Simulation summary

r²SCAN run on BeO (P6_3mc), (11-20) prismatic stacking fault, with a shift of 1/2[1-101] (remark: not checked against measurements) finished: fault energy per unit area = 1139 mJ/m²
r²SCAN run on AlAs (F-43m), antiphase boundary on (110), after sliding sideways from the ideal structure, with 2×10²⁰ free electrons per cm³ (remark: not checked against measurements) finished: fault energy per unit area = 972 mJ/m²